crystal  space group  theory  result
SO2F2  P41212  r2SCAN+rVV10  formation energy from the elements -1.67 eV atom⁻¹
Cs2VSe3 (cesium vanadium selenide)  Cmcm  r2SCAN+rVV10  average Bader charge of Cs 0.79 e; average Bader charge of V 1.44 e; average Bader charge of Se -1.01 e
HfZr2Ni2Pd2As4  Pm  r2SCAN  5d orbital population per Hf atom (occupied states) 3.1; occupied Hf 5d band centre relative to EF -3.16 eV; 4d orbital population per Zr atom (occupied states) 3.1; occupied Zr 4d band centre relative to EF -3.00 eV; 3d orbital population per Ni atom (occupied states) 8.9; occupied Ni 3d band centre relative to EF -2.18 eV
FeNi3  P4/mmm  r2SCAN  R at λ = 450 nm 65 %; R at λ = 550 nm 66 %; R at λ = 633 nm 64 %; R at λ = 650 nm 64 %
K4BiF (potassium bismuth fluoride)  Cmcm  r2SCAN+rVV10  formation energy from the elements -1.32 eV atom⁻¹
Ni2Rh3Ir2 intermetallic  P-1  r2SCAN  g(EF) 1.29 per eV per atom
YCu3Ga2 intermetallic  P63/mmc  r2SCAN  plasma frequency 5.25 eV; rms Fermi velocity ⟨v_F²⟩^(1/2) 6.46 ×10⁵ m/s; ρ·λ 12.3 ×10⁻¹⁶ Ω m²; minimum plasma frequency 3.78 eV; largest principal plasma frequency 5.85 eV; ρ0λ along the best axis 10.2 ×10⁻¹⁶ Ω m²
C13H13Cl4N2OSb  P-1  r2SCAN+rVV10  ⟨V_Bader⟩(N) 14.2 Å3; ⟨V_Bader⟩(H) 5.6 Å3; ⟨V_Bader⟩(Sb) 20.1 Å3; ⟨V_Bader⟩(C) 9.9 Å3; ⟨V_Bader⟩(O) 16.4 Å3; ⟨V_Bader⟩(Cl) 33.3 Å3
HfZrB3 (hafnium zirconium boride)  Cmcm  r2SCAN  average interband ε₂ between 800 and 2500 nm 24
Rh5Ge7 (rhodium germanide)  I4mm  r2SCAN  4d orbital population per Rh atom (occupied states) 8.4; occupied Rh 4d band centre relative to EF -3.01 eV; 4s orbital population per Ge atom (occupied states) 1.4; occupied Ge 4s band centre relative to EF -8.77 eV; 4p orbital population per Ge atom (occupied states) 2.5; occupied Ge 4p band centre relative to EF -3.76 eV
Sc2CoCu intermetallic  P4/mmm  r2SCAN  R at λ = 450 nm 42 %; R at λ = 550 nm 43 %; R at λ = 633 nm 47 %; R at λ = 650 nm 48 %
Ti2AsSe2  R-3m  r2SCAN+rVV10  minimum Ti–Se interatomic distance 2.56 angstrom; minimum Ti–As interatomic distance 2.57 angstrom
Rb2Zn2SbAs  P-6m2  r2SCAN+rVV10  minimum Zn–As interatomic distance 2.53 angstrom; minimum Zn–Sb interatomic distance 2.53 angstrom; minimum Rb–As interatomic distance 3.67 angstrom
BiSb3O9  P21/m  r2SCAN + SOC  spin splitting of the valence band 0.00 meV; k-linear spin-splitting coefficient of the valence band 0.00 eV Å; magnitude of the conduction-band spin splitting 0.00 meV; spin-splitting coefficient αCB 0.00 eV Å
LaZn6Ga2 intermetallic  P4/mmm  r2SCAN  R at λ = 450 nm 66 %; R at λ = 550 nm 65 %; R at λ = 633 nm 66 %; R at λ = 650 nm 66 %
Sc4Rh2Ag  R-3m  r2SCAN  3d orbital population per Sc atom (occupied states) 1.8; occupied Sc 3d band centre relative to EF -1.96 eV; 4d orbital population per Rh atom (occupied states) 8.5; occupied Rh 4d band centre relative to EF -2.79 eV; 4d orbital population per Ag atom (occupied states) 9.7; occupied Ag 4d band centre relative to EF -5.79 eV